DFT results

| formula | space group | case | theory | remark | result | experiment |
|---|---|---|---|---|---|---|
| triclinic NbSe2IBr | No. 2 | - | rVV10 | without LO-TO splitting | top zone-centre optical mode 316 cm⁻¹ | - |
| tetragonal GaMnGe | No. 129 | -2.4% (100) biaxial strain | MS-PBEl | - | calculated energy band gap 0.00 eV | - |
| tetragonal RhTa | No. 123 | - | r²SCAN+rVV10 | - | V/N 15.5 A^3/atom | - |
| trigonal ScRbGeCl6 | No. 149 | under biaxial strain of -2.25% in the (10-10) plane, other dimensions fixed | hybrid DFT (HSE06) | - | calculated energy band gap 4.38 eV | - |
| rhombohedral InTlYCsI6 | No. 146 | - | DFT (r2SCAN) | doubtful | me* 2.47 m_0 | - |
| orthorhombic ordered Ba0.5Ca0.5 | No. 65 | - | DFT-LDA | - | V/N 44.7 A^3/atom | - |
| cubic CdHe2SnF6 | No. 225 | - | DFT-LDA | without LO-TO splitting | top zone-centre optical mode 650 cm⁻¹ | - |
| trigonal CuTa2CS2 | No. 156 | - | DFT (PBEsol) | - | calculated energy band gap 0.00 eV | - |
| rhombohedral ZrBi2SrO6 | No. 146 | 6 GPa | DFT (PBEsol) | - | frequency of the lowest Γ-point optical mode (negative values denote imaginary frequencies) 97.88 cm⁻¹; average high-frequency dielectric constant 5.912; n_avg (long-wavelength limit, mean over directions) 2.432; double refraction (ne − no) -0.108 | - |
| YAsO3 | R3m | - | hybrid DFT (HSE06) | - | V/N 17.4 A^3/atom | - |
| ZrPd3B | Pm-3m | - | GAM | without LO-TO splitting | top zone-centre optical mode 529 cm⁻¹ | - |
| triclinic SnKS3 | No. 2 | -1.5% (001) biaxial strain | DFT (PBEsol) | - | strain-induced change in total energy 1.088 meV per atom; average in-plane stress (tensile positive) -0.427 GPa | - |
| GaInS2 | R3m | on the lattice of ScInS2 | DFT (PBEsol) | - | mean nearest-neighbour distance 2.593 Å; ⟨d⟩ from the Ga site to its 6 NNs 2.510 Å | - |
| HgBeZn2S2Se2 | P2 | - | hybrid DFT (HSE06) | - | frequency of the lowest Γ-point optical mode (negative values denote imaginary frequencies) 49.84 cm⁻¹ | - |
| tetragonal ZnCuAgSiSe4 | No. 82 | - | GW (G₀W₀@HSE06) | - | calculated direct band gap 2.036 eV | - |
| zincblende Si0.5Ge0.5 | No. 216 | - | TASK | - | calculated energy band gap 1.11 eV | Si0.5Ge0.5 (alloy, amorphous): optical gap 1.43 eV (film, hydrogenated a-Si,Ge:H, about 50 at.% Ge, magnetron sputtered, Tauc plot) |